First-principles data

r2SCAN+rVV10 predicts that the reaction Si(OH)(OtBu)3 → C12H27O4Si* + H* (by O-H scission; Si(OH)(OtBu)3 = tris(tert-butoxy)(hydroxy)silane) on clean copper (111) surface (lateral cell area: 1.48 nm²) (remark: not checked against measurements) has a reaction energy (from the separated reactants to the adsorbed products, with the surface annealed) of -1.91 eV.

optB88-vdW//r2SCAN+rVV10 gives the reaction Hf(MeCp)2Me2 → C14H19Hf* + H* (by C-H scission; Hf(MeCp)2Me2 = dimethylbis(methylcyclopentadienyl)hafnium) at a full inhibitor layer of acetylacetone (enol) (bound by Hacac → C5H7O2* + ½ H2; 2.7 per nm²) on clean tungsten (110) surface (lateral cell area: 1.48 nm²) (remark: not checked against measurements; a product has no bond to the surface, and might desorb) a reaction energy (from the separated reactants to the adsorbed products) of 0.34 eV.

r2SCAN+rVV10 gives the reaction O-H* + Y(MeCp)3 → O-Y(MeCp)2* + MeCpH (Y(MeCp)3 = tris(methylcyclopentadienyl)yttrium) on a-HfO2 slab with 6.7 surface OH per nm² (lateral cell area: 1.19 nm²) (remark: not checked against measurements; one patch of a glass that a learned potential made; the gaseous product is hardly bound there) a reaction energy (from the separated reactants to the adsorbed products) of -1.31 eV.

optB88-vdW//r2SCAN+rVV10 predicts that the reaction O-H* + Cu(hfac)2 → O-Cu(hfac)* + Hhfac (Cu(hfac)2 = bis(hexafluoroacetylacetonato)copper) on a-SiO2 slab with 4.1 surface OH per nm² (lateral cell area: 2.90 nm²) (remark: not checked against measurements; one patch of a glass that a learned potential made; the slab has a lower form) has a reaction energy (from the separated reactants to the adsorbed products) of -0.60 eV, a reaction energy (from the separated reactants to the separated products) of 0.03 eV and a desorption energy of the gaseous product of 0.63 eV.

optB88-vdW//r2SCAN+rVV10 gives the reaction [CH3O3S]* + Ru(tmm)(CO)3 → [CH3O3S]Ru(tmm)(CO)2* + CO (Ru(tmm)(CO)3 = tricarbonyl(trimethylenemethane)ruthenium) at a full inhibitor layer of methanesulfonic acid (bound by MeSO3H → CH3SO3* + ½ H2; 5.6 per nm²), less one molecule per cell, on bare TiN(100) (1.78 nm² cell) (remark: not checked against measurements) a reaction energy (from the separated reactants to the separated products) of 0.83 eV.

r2SCAN+rVV10 gives the reaction Si-H* + Ru(dmbd)(CO)3 → Si-Ru(CO)3(dmbd·H)* (Ru(dmbd)(CO)3 = tricarbonyl(2,3-dimethylbutadiene)ruthenium) on Si(100)-(2×1) surface with one OH and one H per dimer and all OH groups aligned on one side of the row (lateral cell area: 1.18 nm²) (remark: not checked against measurements) a reaction energy (from the separated reactants to the adsorbed products) of -0.45 eV.

r2SCAN+rVV10 predicts that the reaction MoO2(acac)2 → MoO2(acac)* + acac* (MoO2(acac)2 = bis(acetylacetonato)dioxomolybdenum) on bare Pt(111) (1.67 nm² cell) (remark: not checked against measurements; a structure isn't fully relaxed; its electronic state is in doubt) has a reaction energy (from the separated reactants to the adsorbed products) of -2.32 eV.

r2SCAN+rVV10 gives the reaction Ru(tmm)(CO)3 → RuC6H6O2* + CO* (Ru(tmm)(CO)3 = tricarbonyl(trimethylenemethane)ruthenium) at a full inhibitor layer of aniline (bound by aniline → C6H6N* + ½ H2; 3.9 per nm²), less one molecule per cell, on Mo(110) + (2×1)-O(3-fold hollow) at θ = 1/2 (lateral cell area: 1.82 nm²) (remark: not checked against measurements) a reaction energy (from the separated reactants to the adsorbed products) of 0.31 eV.

r2SCAN+rVV10 gives the reaction Ru(tmm)(CO)3 → C7H5O3Ru* + H* (by C-H scission; Ru(tmm)(CO)3 = tricarbonyl(trimethylenemethane)ruthenium) at a full inhibitor layer of acetone (bound by acetone → C3H5O* + ½ H2; 4.4 per nm²) on clean ruthenium (0001) surface (lateral cell area: 1.57 nm²) (remark: not checked against measurements; no path to this product was searched; the inhibitors move aside, over an unknown barrier) a reaction energy (from the separated reactants to the adsorbed products) of -0.12 eV.

RPBE//r2SCAN+rVV10 gives the reaction RuCp2 → C10H9Ru* + H* (by C-H scission; RuCp2 = bis(cyclopentadienyl)ruthenium) on unpassivated (010)-oriented NiSi (Pnma axes, with b the smallest lattice constant) (lateral cell area: 1.13 nm²) (remark: not checked against measurements; the slab has a lower form) a reaction energy (from the separated reactants to the adsorbed products) of 0.76 eV.

RPBE//r2SCAN+rVV10 predicts that the reaction Ru(chd)(CO)3 → RuC9H8O3* (in which its C bonds to the surface's O; Ru(chd)(CO)3 = tricarbonyl(1,3-cyclohexadiene)ruthenium) on OH-terminated disordered RuO2 layer on Ru(0001) at 3.8 OH/nm², modelling native ruthenium oxide (lateral cell area: 1.57 nm²) (remark: not checked against measurements; its electronic state is in doubt; one patch of a glass that a learned potential made) has a reaction energy (from the separated reactants to the adsorbed products) of 0.47 eV.

r2SCAN+rVV10 predicts that the reaction Ru(tmm)(CO)3 → Ru(tmm)(CO)2* + CO (Ru(tmm)(CO)3 = tricarbonyl(trimethylenemethane)ruthenium) at a full inhibitor layer of butylphosphonic acid (bound by BuPO3H2 + OH* → PC4H10O3* + H2O; 3.4 per nm²) on a-MoO3 with 4.1 OH/nm² (Mo native oxide model) (lateral cell area: 1.46 nm²) (remark: not checked against measurements; a structure isn't fully relaxed; one patch of a glass that a learned potential made) has a reaction energy (from the separated reactants to the separated products) of 1.37 eV.

r2SCAN+rVV10 predicts that the reaction O-H* + Ru(PhEt)(Et-chd) → O-Ru(PhEt)(Et-chd·H)* (Ru(PhEt)(Et-chd) = (1-ethyl-1,4-cyclohexadiene)(ethylbenzene)ruthenium) on wz-CoO(0001) with 5.7 bridging OH nm⁻², as a model of the native oxide on cobalt (lateral cell area: 1.40 nm²) (remark: not checked against measurements) has a reaction energy (from the separated reactants to the adsorbed products) of -0.59 eV.

HSE06-D3(BJ)//r2SCAN+rVV10 predicts that the reaction N-H* + Al(iBu)3 → N-Al(iBu)2* + isobutane (Al(iBu)3 = triisobutylaluminium) on amorphous Si3N4 with 4.3×10¹⁴ cm⁻² NH2 and 4.3×10¹⁴ cm⁻² NH (lateral cell area: 2.33 nm²) (remark: not checked against measurements; its edge-sharing tetrahedra may be unusually reactive; one patch of a glass that a learned potential made; the slab has a lower form) has a reaction energy (from the separated reactants to the adsorbed products) of -3.07 eV, a reaction energy (from the separated reactants to the separated products) of -2.59 eV, a reaction energy (from the separated reactants to the separated products, with the surface annealed) of -2.69 eV and a desorption energy of the gaseous product of 0.48 eV.

ωB97M-V//r2SCAN+rVV10 predicts that the reaction HfCl4 → HfCl3* + Cl* at a full inhibitor layer of aniline (bound by aniline → C6H6N* + H*; 2.7 per nm²) on bare a-Al2O3 (lateral cell area: 1.11 nm²) (remark: not checked against measurements; one patch of a glass that a learned potential made; other bonds change too) has a reaction energy (from the separated reactants to the adsorbed products) of -0.82 eV.

rev-vdW-DF2//r2SCAN+rVV10 gives the reaction HfCp(NMe2)3 → Hf(NMe2)3* + C5H5* (HfCp(NMe2)3 = (cyclopentadienyl)tris(dimethylamido)hafnium) on clean iridium (111) surface (lateral cell area: 1.02 nm²) (remark: not checked against measurements) a reaction energy (from the separated reactants to the adsorbed products) of -2.97 eV.